Computed values

Task: estimate the r2SCAN result for La2Cu3 (Cmce).
Answer: ε″ (interband, 3 eV) 9.5 and ε″ (interband, 5 eV) 6.7

Q: What does r²SCAN+U give for Cu2NiV3(PO4)6 (P1)?
A: The stiffness matrix element C24 is 10.6 GPa, the stiffness matrix element C25 is -4.4 GPa, the stiffness matrix element C26 is 23.1 GPa, the stiffness matrix element C34 is 13.3 GPa, the stiffness matrix element C35 is -19.3 GPa and the stiffness matrix element C36 is 0.2 GPa.